Q: What does HISS give for near-interface Si dangling bond (back bonds: 2 N, 1 O) in Si$_{2}$N$_{2}$O on Si(001) (3.5 Å deep in a-Si$_{2}$N$_{2}$O, measured from interface 1) (remark: one site in one model; one charge is only metastable; the same calculation in HSE06 missed its lab check)?
A: The Fermi energy relative to the Si VBM at which charge states +1 and 0 are equally stable is -0.35 eV and the Fermi energy relative to the Si VBM at which charge states 0 and -1 are equally stable is 1.69 eV.

Task: estimate the HSE result for a Si dangling bond (backed by three Si, a model of the Pb1 centre) near the interface of SiO$_{2}$ on (001) silicon (d$_{int}$ = 0.7 Å (in Si, from interface #2)) (remark: one site in one model; this method failed its lab check).
Answer: Fermi energy relative to the Si VBM at which charge states 0 and -1 are equally stable 0.95 eV

Task: estimate the HISS result for interstitial H near the interface of Si4O5N2 on Si(001) (0.5 Å into the amorphous Si4O5N2 from interface 1, bonded to 1 Si at charge +1, bonded to 1 Si at charge -1) (remark: one site in one model; includes a wider rearrangement of the stack; not converged with the cell's size; the same calculation in HSE06 missed its lab check).
Answer: Fermi energy relative to the Si VBM at which charge states +1 and -1 are equally stable 0.77 eV

Task: estimate the HSE result for an Si2=N• dangling bond near the Si$_{3}$N$_{4}$/Si(001) interface (0.1 Å deep in a-Si$_{3}$N$_{4}$, measured from interface 2) (remark: one site in one model; one charge is only metastable; the glass itself may hold the carrier; this method missed its lab check).
Answer: Fermi energy relative to the Si VBM at which charge states +1 and 0 are equally stable -0.88 eV, thermodynamic transition level (+1/0), energy below the conduction band minimum of Si 2.00 eV, (+1/0) charge transition level above the VBM of amorphous Si$_{3}$N$_{4}$ 0.56 eV and energy from the +1/0 transition level up to the amorphous Si$_{3}$N$_{4}$ CBM 3.88 eV

Task: estimate the r²SCAN result for Si dangling bond with two Si and one O back bonds near the Si(001)/HfSiO$_{4}$ interface (0.6 Å into the silicon from its lower (001) interface with HfSiO$_{4}$ (interface 2)) (remark: one site in one model; the same calculation in HSE06 failed its lab check).
Answer: Fermi energy relative to the Si VBM at which charge states +1 and 0 are equally stable 0.09 eV

Q: What does TASK give for near-interface H interstitial in HfO$_{2}$/Si(001) (0.6 Å into the Si from interface 1, the upper (001) face of Si against HfO2, bonded to 1 O at charge +1, bonded to 1 Hf + 1 Si at charge -1) (remark: one site in one model; a metastable level in HSE06; the same calculation in HSE06 missed its lab check)?
A: The Fermi energy relative to the Si VBM at which charge states 0 and -1 are equally stable is 0.21 eV.

Task: estimate the r²SCAN result for an O vacancy near the interface of Hf0.5Zr0.5O2/SiO2 on Si(001) (2.8 Å into the amorphous Hf0.5Zr0.5O2 from interface 3, the second interface of SiO2 with Hf0.5Zr0.5O2, at a site bonded to 1 Hf + 3 Zr) (remark: one site in one model; the defect moves or rebonds away from this site; a lower structure may be missing; the same calculation in HSE06 missed its lab check).
Answer: Fermi energy relative to the Si VBM at which charge states +2 and 0 are equally stable 0.41 eV

Task: estimate the HISS result for near-interface H interstitial in Al$_{2}$O$_{3}$/Si(001) (7.9 Å into the Si from interface 2, the lower (001) face of Si against Al2O3, bonded to 2 Si at charge +1, bonded to 1 Si at charge -1) (remark: one site in one model; the same calculation in HSE06 missed its lab check).
Answer: Fermi energy relative to the Si VBM at which charge states +1 and -1 are equally stable 1.05 eV

Q: What does HSE give for a Si dangling bond (backed by two Si and one O) near the interface of Al2O3/SiO2 on Si(001) (0.5 Å into the Si from interface 4, the lower (001) face of Si against SiO2) (remark: one site in one model; this method failed its lab check)?
A: The Fermi energy relative to the Si VBM at which charge states +1 and 0 are equally stable is 0.43 eV, the thermodynamic transition level (+1/0), energy below the conduction band minimum of Si is 0.70 eV, the (+1/0) charge transition level above the VBM of amorphous Al$_{2}$O$_{3}$ is 3.59 eV, the energy from the +1/0 transition level up to the amorphous Al$_{2}$O$_{3}$ CBM is 1.85 eV, the (+1/0) charge transition level above the VBM of amorphous SiO$_{2}$ is 4.08 eV and the energy from the +1/0 transition level up to the amorphous SiO$_{2}$ CBM is 3.39 eV.